r²SCAN gives YIn5 (Cmmm) (remark: elastically unstable) an elastic stiffness C44 of -0.6 GPa, an elastic stiffness C55 of 22.2 GPa and an elastic stiffness C66 of 4.0 GPa.
r²SCAN predicts that L12 MnNi₃ has a reflectance at a wavelength of 450 nm of 58 %, a reflectance at a wavelength of 550 nm of 64 %, a reflectance at a wavelength of 633 nm of 53 % and a reflectance at a wavelength of 650 nm of 50 %.